Calculated properties

crystal & method & remark & result \\
\hline
gas-phase dissociative ionization e⁻ + GaH2(OEt) → GaH2⁺ + OEt + 2 e⁻ & ωB97M-V//ωB97X-D3(BJ) & not checked against measurements; a structure keeps a stray imaginary mode & minimum energy thermochemically required for the reaction at 0 K 10.89 eV \\
SiCl$_{3}$I(ads) → SiCl$_{3}$(ads) + I(ads) on Si-terminated NiSi$_{2}$(111) & RPBE//rev-vdW-DF2 & - & apparent activation barrier, referenced to the gas-phase reactant 0.99 eV \\